Computed values

Calculations on La–V$_O$ pair (threefold O site) in polar-phase HfO$_2$ for Δμ(O) = −4 eV with HSE06 yield a defect relaxation energy for the first captured electron of 1.15 eV, a vertical trap depth of the first electron of 3.27 eV and a binding energy E$_{bind}$ of 1.70 eV.
Calculations on a fourfold-coordinated vacancy in ZrO$_2$ at Δμ(O) = −4 eV with VASP (HSE06 single points, Freysoldt) yield a defect relaxation energy for the first captured electron of 1.25 eV, a vertical trap depth of the first electron of 3.23 eV and a binding energy E$_{bind}$ of 0.000 eV.